First-principles data

* Ba₃STeSe in P2/m: PBEsol volume per atom 36.4 Å^3/atom
* (101̄1)-oriented La₂Pd₆In surface in P3̄m1, 7.7 Å thick: r2SCAN mean nearest-neighbor separation 2.742 Å, slab thickness between the outermost nuclei 6.587 Å, minimum interatomic distance 2.653 Å
* (101̄0)-oriented TaCo surface in P6₃/mmc, 4.3 Å thick: HSE06 density of states within about 0.2 eV of the Fermi energy 0.322 states/eV per atom, spin polarization P close to the Fermi level -42.77 %, largest on-site spin moment 1.919 μB
* HfZrTi₂N₄ in R3̄m, Nb on the Hf site (Nb_Hf), site fraction 1/4: HSE06 density of states within about 0.4 eV of the Fermi energy 0.311 states/eV per atom
* Mg₂InCr₃S₈ in R3̄m, Zn on the Cr site (Zn_Cr), site fraction 1/6: LDA (remark: not the ground state) total spin moment per cell 14 μB, largest on-site spin moment 3.237 μB
* TaVCrC₂ in R3m, Si on the C site (Si_C) (next to 3 Ta and 3 V), site fraction 1/14: PBEsol density of states within about 0.4 eV of the Fermi energy 0.626 states/eV per atom
* Zr₆MnSnPb in P6̄: WC (remark: doubtful: it includes the strain energy of another functional's geometry) energy relative to the composition-weighted average of Zr₆MnSn₂ and Zr₆MnPb₂ in their P6̄2m forms -0.262 meV per atom
* MgAl₂GeN₄ in Pm, S on the N site (S_N) (next to 1 Al, 1 Ge and 2 Mg), site fraction 1/16: r2SCAN+D3(BJ)-ATM total spin moment per cell 1 μB, largest on-site spin moment 0.144 μB